Simulation summary

low-density amorphous InGaZnO4 (mass density 5.24 g/cm³) containing an F_i defect, charge state -1, F⁻ ion bound to Zn (1.96 Å) and Zn (2.07 Å) by DFT (r2SCAN) (remark: a learned potential made the glass) → highest harmonic LVM wavenumber of the defect in a rigid host 371 cm⁻¹, net charge on that F (Bader partitioning) -0.78 e